Computed values

α-B (R$\bar{3}$m), substitutional Li (Li$_\text{B}$) (6-fold site), 1/48 substitution; LDA (remark: doubtful: it includes the strain energy of another functional's geometry); ΔE$_{sub}$ 3.8 eV
Al$_4$CoIr$_2$ (R$\bar{3}$m); SevenNet-l3i5 (machine-learned potential); enthalpy of formation -0.8 eV atom⁻¹
SnAu (P4/mmm), (110) facet, 9.7-Å-thick slab; PBEsol+D3(BJ) (remark: doubtful); electronic DOS in a window of about ±0.2 eV centered on the Fermi energy 0.405 states/eV per atom
SrRhNiGa2 (I-4m2), neutral C interstitial, 25-atom cell; r2SCAN; electronic DOS in a window of about ±0.4 eV centered on the Fermi energy 0.438 states/eV per atom
SnInAu (Cm), neutral Sn self-interstitial (Sn$_\text{i}$), supercell of 36 atoms; HISS; electronic DOS in a window of about ±0.4 eV centered on the Fermi energy 0.287 states/eV per atom
TaIrAl (P-62m); PET-MAD-S 1.6 (machine-learned potential); Voigt–Reuss–Hill shear modulus 84.95 GPa; VRH-averaged elastic modulus E 222.7 GPa; C$_{11}$ 334.9 GPa; C$_{12}$ 163.9 GPa; C$_{13}$ 113.0 GPa; C$_{33}$ 321.7 GPa
ScSbSe$_2$Te (Cm), freestanding sheet, number of layers: 3; r2SCAN+D3(BJ); nearest-neighbor distance averaged over all atoms 2.755 Å; thickness d from the bottommost to the topmost atom 26.55 Å; average interlayer spacing 9.868 Å
Zn3Mo2O9 (P21/m), Pb substituting for Mo (site 2 of 2), 1 in 4; r2SCAN; cell length a 7.715 Å; b 7.117 Å; unit cell dimension c 8.469 Å; mean distance between the dopant and its 4 nearest neighbours 2.081 Å; volume change per atom 0.360 %
tetragonal CuSrO$_2$, Si-for-Cu substitution (Si$_\text{Cu}$), 1/8 substitution; r2SCAN+SOC; electronic DOS in a window of about ±0.4 eV centered on the Fermi energy 0.245 states/eV per atom
Zr$_4$HfN (P$\bar{1}$), (110) facet, 3.7-Å-thick slab; PET-OMAD-S (machine-learned potential); surface energy σ 1.8 J/m2
NaAuO2 (Cmcm), (100) surface, 5.4 Å film; r2SCAN+D4; surface energy σ 0.4 J/m2
BaCuSi2O6 (I4/mmm), neutral H interstitial, 40-atom cell, from the pure elements; r2SCAN; formation energy 1.7 eV